DFT results

## the reaction CH3CH2OH* → CH3CH2O* + H* on Mo(110) precovered with 5.3 Br per nm², 1.12 nm² cell
harmonic transition-state theory on optB88-vdW//rev-vdW-DF2 results
remark: the same calculation in rev-vdW-DF2 missed its lab check on clean surfaces' barriers; the layer rearranges into a higher form than its reference, and a lower one may exist
log10 of the forward rate coefficient in s⁻¹ at 200 °C: 8.5
log10 of the forward rate coefficient in s⁻¹ at 300 °C: 9.2
log10 of the forward rate coefficient in s⁻¹ at 400 °C: 9.7
log10 of the reverse rate constant in s⁻¹ at 300 °C, per site at unit coverages: -0.6

## *SiF2 → *SiF + *F over W(110)
harmonic transition-state theory on optB88-vdW//rev-vdW-DF2 results
remark: the same calculation in rev-vdW-DF2 missed its lab check on barriers
log10 of the forward rate coefficient in s⁻¹ at 200 °C: 10.5
log10 of the forward rate coefficient in s⁻¹ at 300 °C: 10.9
log10 of the forward rate coefficient in s⁻¹ at 400 °C: 11.1
log10 of the reverse rate constant in s⁻¹ at 300 °C, per site at unit coverages: 7.4
log10 of the reaction probability per incident gas molecule at 300 °C: 0.0

## the reaction HCHO* → CH2* + O* on Si-terminated CoSi2(111)
harmonic transition-state theory on RPBE//rev-vdW-DF2 results
log10 of the forward rate coefficient in s⁻¹ at 200 °C: 7.9
log10 of the forward rate coefficient in s⁻¹ at 300 °C: 8.8
log10 of the forward rate coefficient in s⁻¹ at 400 °C: 9.5
log10 of the reverse rate constant in s⁻¹ at 300 °C, per site at unit coverages: 3.8
log10 of the reaction probability per incident gas molecule at 300 °C: -4.8

## Ta(NH3)Br2* → Ta(NH3)Br* + Br* on the N-terminated ε-TaN(10-11) surface
harmonic transition-state theory on optB88-vdW//rev-vdW-DF2 results
remark: the same calculation in rev-vdW-DF2 missed its lab check on barriers
log10 of the forward rate coefficient in s⁻¹ at 200 °C: 12.0
log10 of the forward rate coefficient in s⁻¹ at 300 °C: 12.1
log10 of the forward rate coefficient in s⁻¹ at 400 °C: 12.2
log10 of the reverse rate constant in s⁻¹ at 300 °C, per site at unit coverages: 8.9

## surface reaction Ru(CH2CHCH2)2* + O* ⟶ Ru(CH2CHCH2)(CH2CHCH)* + OH* on the Ru(0001) slab
harmonic transition-state theory on rev-vdW-DF2 results
remark: this method missed its lab check on barriers; a lower path, on which other bonds change too, may exist; the barrier may be far too high, as the path may not begin at the reactant's lowest pose
base-10 logarithm of the per-site forward rate constant in s⁻¹ at 200 °C and unit coverages: -2.9
base-10 logarithm of the per-site forward rate constant in s⁻¹ at 300 °C and unit coverages: 0.0
base-10 logarithm of the per-site forward rate constant in s⁻¹ at 400 °C and unit coverages: 2.1
log10 of the reverse rate constant in s⁻¹ at 300 °C, per site at unit coverages: 0.9

## the reaction SiFI* → SiF* + I* on Ni-terminated δ-Ni2Si(100) (axes b < a < c)
harmonic transition-state theory on r2SCAN+rVV10//rev-vdW-DF2 results
remark: the same calculation in rev-vdW-DF2 missed its lab check on barriers; an adsorbate has partly split; the saddle is mainly another motion than the bond's breaking
log10 of the forward rate coefficient in s⁻¹ at 200 °C: 9.7
log10 of the forward rate coefficient in s⁻¹ at 300 °C: 10.1
log10 of the forward rate coefficient in s⁻¹ at 400 °C: 10.5

## elementary step RuO3(OH)(ads) + H(ads) → RuO3(ads) + H2O(ads) on the Al-terminated (100) surface of RuAl
harmonic transition-state theory on rev-vdW-DF2 results
remark: this method missed its lab check on barriers; a much lower path may exist; probably too high; only an estimate, as no saddle converged
base-10 logarithm of the per-site forward rate constant in s⁻¹ at 200 °C and unit coverages: -8.5
base-10 logarithm of the per-site forward rate constant in s⁻¹ at 300 °C and unit coverages: -4.5
base-10 logarithm of the per-site forward rate constant in s⁻¹ at 400 °C and unit coverages: -1.6
log10 of the reverse rate constant in s⁻¹ at 300 °C, per site at unit coverages: 4.1

## the reaction CH3C(CH2)CH3* → CH3C(CH)CH3* + H* on Rh(111)
harmonic transition-state theory on RPBE//rev-vdW-DF2 results
log10 of the forward rate coefficient in s⁻¹ at 200 °C: 9.4
log10 of the forward rate coefficient in s⁻¹ at 300 °C: 10.0
log10 of the forward rate coefficient in s⁻¹ at 400 °C: 10.4
log10 of the reverse rate constant in s⁻¹ at 300 °C, per site at unit coverages: 8.1
log10 of the reaction probability per incident gas molecule at 300 °C: -7.6

## dissociation of Al(N(CH3)2)F2* into AlF2* and N(CH3)2* on Al-terminated Al3Ta(110)
harmonic transition-state theory on optB88-vdW//rev-vdW-DF2 results
remark: the same calculation in rev-vdW-DF2 missed its lab check on barriers
log10 of the forward rate coefficient in s⁻¹ at 200 °C: 1.5
log10 of the forward rate coefficient in s⁻¹ at 300 °C: 3.6
log10 of the forward rate coefficient in s⁻¹ at 400 °C: 5.0
log10 of the reverse rate constant in s⁻¹ at 300 °C, per site at unit coverages: 9.7
log10 of the reaction probability per incident gas molecule at 300 °C: 0.0

## reaction Al(iPr-amd)(CH3)* → Al(iPr-amd)* + CH3* on Al/Co-terminated CoAl(110), iPr-amd: N,N'-diisopropylacetamidinate
harmonic transition-state theory on RPBE//rev-vdW-DF2 results
remark: no saddle, as the path falls straight to the products
log10 of the forward rate coefficient in s⁻¹ at 200 °C: 13.0
log10 of the forward rate coefficient in s⁻¹ at 300 °C: 13.1
log10 of the forward rate coefficient in s⁻¹ at 400 °C: 13.1
log10 of the reverse rate constant in s⁻¹ at 300 °C, per site at unit coverages: 5.6

## Mo(HF)(NH)* → Mo(NH)* + HF* on the Mo/N-terminated β-Mo2N(001) surface
harmonic transition-state theory on r2SCAN+rVV10//rev-vdW-DF2 results
remark: the same calculation in rev-vdW-DF2 missed its lab check on barriers
log10 of the forward rate coefficient in s⁻¹ at 200 °C: 8.3
log10 of the forward rate coefficient in s⁻¹ at 300 °C: 9.1
log10 of the forward rate coefficient in s⁻¹ at 400 °C: 9.7

## surface reaction Ir(CH2CHCH2)3* + O* ⟶ Ir(CH2CHCH2)2(CH2CCH2)* + OH* on the Ir(211) slab
harmonic transition-state theory on rev-vdW-DF2 results
remark: this method missed its lab check on barriers; a much lower path may exist
base-10 logarithm of the per-site forward rate constant in s⁻¹ at 200 °C and unit coverages: -13.0
base-10 logarithm of the per-site forward rate constant in s⁻¹ at 300 °C and unit coverages: -8.5
base-10 logarithm of the per-site forward rate constant in s⁻¹ at 400 °C and unit coverages: -5.3
log10 of the reverse rate constant in s⁻¹ at 300 °C, per site at unit coverages: -14.2

## decomposition of CH2* into CH* and H* over the Mo/Si-terminated (110) facet of MoSi2 in its tetragonal phase
harmonic transition-state theory on r2SCAN+rVV10//rev-vdW-DF2 results
remark: the same calculation in rev-vdW-DF2 missed its lab check on barriers
log10 of the forward rate coefficient in s⁻¹ at 200 °C: 11.7
log10 of the forward rate coefficient in s⁻¹ at 300 °C: 12.0
log10 of the forward rate coefficient in s⁻¹ at 400 °C: 12.2
log10 of the reverse rate constant in s⁻¹ at 300 °C, per site at unit coverages: 5.7

## on Ni(111), the step SiH2OC(CH3)(CHC(CH3)(O))(a) → acac(a) + SiH2(a), acac: acetylacetonate
harmonic transition-state theory on r2SCAN+rVV10//rev-vdW-DF2 results
remark: the same calculation in rev-vdW-DF2 missed its lab check on barriers; the saddle has no imaginary mode on a rigid slab
log10 of the forward rate coefficient in s⁻¹ at 200 °C: 7.9
log10 of the forward rate coefficient in s⁻¹ at 300 °C: 8.8
log10 of the forward rate coefficient in s⁻¹ at 400 °C: 9.4
log10 of the reverse rate constant in s⁻¹ at 300 °C, per site at unit coverages: 9.9

## surface step AlCl3* + RhCl3* → AlCl4* + RhCl2* on the Al/Rh-terminated (110) face of RhAl
harmonic transition-state theory on optB88-vdW//rev-vdW-DF2 results
remark: the same calculation in rev-vdW-DF2 missed its lab check on barriers; close to its periodic image, so may depend on the cell's size; an earlier saddle may be higher; further bonds break past the saddle
base-10 logarithm of the per-site forward rate constant in s⁻¹ at 200 °C and unit coverages: 12.3
base-10 logarithm of the per-site forward rate constant in s⁻¹ at 300 °C and unit coverages: 12.2
base-10 logarithm of the per-site forward rate constant in s⁻¹ at 400 °C and unit coverages: 12.1
log10 of the reverse rate constant in s⁻¹ at 300 °C, per site at unit coverages: 7.6

## elementary step *Ni(tmeda)Cl2 + *Al(CH3)2 → *Ni(tmeda)Cl + *Al(CH3)2Cl on NiAl(110) (Al/Ni-terminated), tmeda: tetramethylethylenediamine
harmonic transition-state theory on RPBE//rev-vdW-DF2 results
remark: only an estimate, as no saddle converged; further bonds break past the saddle
base-10 logarithm of the per-site forward rate constant in s⁻¹ at 200 °C and unit coverages: 7.4
base-10 logarithm of the per-site forward rate constant in s⁻¹ at 300 °C and unit coverages: 8.1
base-10 logarithm of the per-site forward rate constant in s⁻¹ at 400 °C and unit coverages: 8.5
log10 of the reverse rate constant in s⁻¹ at 300 °C, per site at unit coverages: 2.4

## Cl atom transfer from adsorbed SiCl3OH to the Si-terminated Mo3Si(110) surface, leaving SiCl2OH*
harmonic transition-state theory on optB88-vdW//rev-vdW-DF2 results
remark: the same calculation in rev-vdW-DF2 missed its lab check on barriers; DFT didn't follow the whole path
log10 of the forward rate coefficient in s⁻¹ at 200 °C: 9.0
log10 of the forward rate coefficient in s⁻¹ at 300 °C: 9.5
log10 of the forward rate coefficient in s⁻¹ at 400 °C: 9.8
log10 of the reverse rate constant in s⁻¹ at 300 °C, per site at unit coverages: 1.9
log10 of the reaction probability per incident gas molecule at 300 °C: -2.1

## the reaction BH2* → BH* + H* on Cu(111)
harmonic transition-state theory on optB88-vdW//rev-vdW-DF2 results
remark: the same calculation in rev-vdW-DF2 missed its lab check on barriers
log10 of the forward rate coefficient in s⁻¹ at 200 °C: 7.8
log10 of the forward rate coefficient in s⁻¹ at 300 °C: 8.7
log10 of the forward rate coefficient in s⁻¹ at 400 °C: 9.3
log10 of the reverse rate constant in s⁻¹ at 300 °C, per site at unit coverages: 11.0

## reaction Cu(acac)2* → Cu(acac)* + acac* on Al-terminated θ-CuAl2(001) precovered with 3.8 CH3 per nm², 1.83 nm² cell, acac: acetylacetonate
harmonic transition-state theory on r2SCAN+rVV10//rev-vdW-DF2 results
remark: the same calculation in rev-vdW-DF2 missed its lab check on clean surfaces' barriers; the surface itself rearranges; it may split as it lands; the barrier may be far too high, as the path may not begin at the reactant's lowest pose; the layer rearranges into a higher form than its reference, and a lower one may exist; the search may have missed a lower arrangement of the layer; an earlier saddle may be higher; may be too fast, as any rise to the separated fragments isn't counted
log10 of the forward rate coefficient in s⁻¹ at 200 °C: 5.9
log10 of the forward rate coefficient in s⁻¹ at 300 °C: 7.1
log10 of the forward rate coefficient in s⁻¹ at 400 °C: 8.0

## reaction Ni(CH2CHCH2)(Cp)* + H* → Ni(Cp)* + CH3CHCH2* on Si-terminated NiSi2(111)
harmonic transition-state theory on r2SCAN+rVV10//rev-vdW-DF2 results
remark: the same calculation in rev-vdW-DF2 missed its lab check on barriers; only an estimate, as no saddle converged
base-10 logarithm of the per-site forward rate constant in s⁻¹ at 200 °C and unit coverages: -2.9
base-10 logarithm of the per-site forward rate constant in s⁻¹ at 300 °C and unit coverages: 0.0
base-10 logarithm of the per-site forward rate constant in s⁻¹ at 400 °C and unit coverages: 2.0
log10 of the reverse rate constant in s⁻¹ at 300 °C, per site at unit coverages: -10.8

## reaction NbH3Cp2* → NbH3(cyclo[CCHCHCHCH])(Cp)* + H* on Si-terminated NbSi2(10-12)
harmonic transition-state theory on r2SCAN+rVV10//rev-vdW-DF2 results
remark: the same calculation in rev-vdW-DF2 missed its lab check on barriers; the barrier may be far too high, as the path may not begin at the reactant's lowest pose
log10 of the forward rate coefficient in s⁻¹ at 200 °C: 9.6
log10 of the forward rate coefficient in s⁻¹ at 300 °C: 10.2
log10 of the forward rate coefficient in s⁻¹ at 400 °C: 10.5
log10 of the reverse rate constant in s⁻¹ at 300 °C, per site at unit coverages: 1.3
log10 of the reaction probability per incident gas molecule at 300 °C: 0.0

## IrSi(011) surface reaction cyclo[CH(SiI3)CHCHCHCH]* → cyclo[CH(SiI2)CHCHCHCH]* + I* (silicon termination, unit cell with b < a < c)
harmonic transition-state theory on rev-vdW-DF2 results
remark: this method missed its lab check on barriers
log10 of the forward rate coefficient in s⁻¹ at 200 °C: 7.0
log10 of the forward rate coefficient in s⁻¹ at 300 °C: 8.1
log10 of the forward rate coefficient in s⁻¹ at 400 °C: 8.9
log10 of the reverse rate constant in s⁻¹ at 300 °C, per site at unit coverages: -11.1
log10 of the reaction probability per incident gas molecule at 300 °C: 0.0

## surface reaction Al(CH2CHCH2)(C2H5)_ads → Al(C2H5)_ads + CH2CHCH2_ads at the Al/Ir-terminated (110) surface of IrAl
harmonic transition-state theory on rev-vdW-DF2 results
remark: this method missed its lab check on barriers
log10 of the forward rate coefficient in s⁻¹ at 200 °C: 10.3
log10 of the forward rate coefficient in s⁻¹ at 300 °C: 10.8
log10 of the forward rate coefficient in s⁻¹ at 400 °C: 11.1
log10 of the reverse rate constant in s⁻¹ at 300 °C, per site at unit coverages: 5.8

## reaction cyclo[CCHCHCHCHCH]* → CHCHCHCHCHC* on Al-terminated γ-TiAl(110)
harmonic transition-state theory on optB88-vdW//rev-vdW-DF2 results
remark: the same calculation in rev-vdW-DF2 missed its lab check on barriers
log10 of the forward rate coefficient in s⁻¹ at 200 °C: 5.4
log10 of the forward rate coefficient in s⁻¹ at 300 °C: 6.5
log10 of the forward rate coefficient in s⁻¹ at 400 °C: 7.2
log10 of the reverse rate constant in s⁻¹ at 300 °C: 3.5